| Compound | Case | Theory | Remark | Energy measured from the AbA BcA registry [meV per unit cell] | van der Waals gap (distance between facing atomic planes) [Å] | ΔV (top vacuum − bottom vacuum) [mV] |
|---|---|---|---|---|---|---|
| parallel bilayer of HfS2 on H-MoTe2 with its upper layer shifted 1/6 of the cell's long diagonal from AbA AbC stacking | sites lettered from the bottom, anions in capitals, strained to a common lattice, AbA BcA is at 1/3 | r2SCAN+rVV10 | not checked against measurements; rough, as the gap is nearly or fully closed | 49.24 | 3.611 | -193.1 |